Computed values

We ran r2SCAN on substitutional Sn at the Ru site of the Σ5 (310)[001] symmetric tilt grain boundary in CsCl-type RuAl (solute replacing Ru at 1.7 Å from the GB plane, coverage of 1 atom per 0.84 nm²) (remark: not checked against measurements) and found that its segregation energy from a substitutional site in bulk RuAl (negative if bound) is 0.28 eV.